DFT results

Q: What does hybrid DFT (HSE06) give for C substituting for O next to an O-site vacancy in monoclinic ZrO₂ (charge +1, spin 1/2, on the O site with 4 Zr at a mean 2.21 Å and the O site with 3 Zr at a mean 2.09 Å, about C1 symmetry, nucleus: Zr with 6 O at 2.06 to 2.32 Å and 1 C at 2.39 Å, 2.39 Å from the atom with the most spin) (remark: this charge is never the stable one; the sign means little, as η is near 1)?
A: The ⁹¹Zr nuclear quadrupole coupling constant (NQCC) is 26.7 MHz and the quadrupole asymmetry parameter is 0.92.